DFT results

compound & space group & system & functional & remark & result \\
\hline
Fe3TiN & No. 221 & - & optB88-vdW & doubtful: it includes the strain energy of another functional's geometry & formation energy -0.42 eV/atom \\
TiTaRu2 & P4/mmm & +1% biaxial strain in the (001) plane & r²SCAN & - & lattice strain perpendicular to the (001) planes -1.401 % \\
1T-hafnium diselenide & No. 164 & - & rev-vdW-DF2 & - & V/N 25.2 Å³/atom \\
SnIn & P4/mmm & - & r²SCAN & doubtful: it includes the strain energy of another functional's geometry & relative energy vs. C2/m ordering 5.442 meV/atom \\